First-principles data

r2SCAN ΔSCF predicts that the nearest metal to an H on metal at an O vacancy holding one H (charge +1) in amorphous InGaZnO4 (a-InGaZnO4) (remark: not checked against measurements; a learned potential made the glass; some sites include a lasting rearrangement of the glass) has a 1σ of the Ga 2p CLS (N = 22 sites with Ga as that atom) of 0.25 eV.